Simulation summary

orthorhombic BaTlI3 [Cmcm, #63] by a learned potential → height above the crystal of the lowest other structure that a search finds, as a learned potential alone relaxes both -46 meV per atom
tetragonal Y2LaN3 [I4/mmm, #139] by HSE06 → calculated band gap 0.50 eV
elpasolite InKRb2F6 by PBE → net moment 0.00 μB/atom
rhombohedral RhTe6Cl3 [R-3c, #167], gap: HSE06, wavelength: 589, thickness: 500 by r²SCAN+rVV10 with independent particles and HSE06's gap → electronic permittivity by independent particles 10.57
Ac2AlTiO6 [R-3] by r²SCAN+U (remark: the magnetic order is undecided) → largest atomic moment 0.69 μB, magnetisation 0.09 T, lead of parallel spins over the best other order -0.2 meV per magnetic atom
MgBe2H6 [C2] by HSE06 → volume 11.8 Å³/atom
trigonal InCuP2Se6 [P31c, #159] by r2SCAN → density 4.69 g/cm³, cohesive energy 3.13 eV/atom
cubic AgBa2P [Fm-3m, #225] by HSEsol → energy of formation -0.71 eV/atom